DFT results

r²SCAN+rVV10 gives trigonal S5TaY2 (P-3, no. 147) a magnetic moment per atom of 0.00 μB/atom.

r2SCAN gives rhombohedral O12RhY6 (R-3, no. 148) a magnetic moment per atom of 0.00 μB/atom.

r²SCAN+rVV10 predicts that ZnSn3Sb2 (I-4m2) has a magnetic moment per atom of 0.00 μB/atom.

r²SCAN+rVV10 gives orthorhombic SSb2Se2 (Pnma, no. 62) a magnetic moment per atom of 0.00 μB/atom.

r²SCAN+U predicts that rhombohedral CrFeO3 (R-3, no. 148) has a magnetic moment per atom of 0.60 μB/atom.

r²SCAN+rVV10 predicts that trigonal GaMn3RuSb5 (P3m1, no. 156) (remark: the magnetic order is undecided) has a magnetic moment per atom of 1.10 μB/atom.

r²SCAN+rVV10 predicts that hexagonal C2O5Rh (P63/mmc, no. 194) (remark: the magnetic order is undecided) has a magnetic moment per atom of 0.22 μB/atom.

r²SCAN+U+rVV10 gives triclinic Ga2O4SnV (P-1, no. 2) a magnetic moment per atom of 0.00 μB/atom.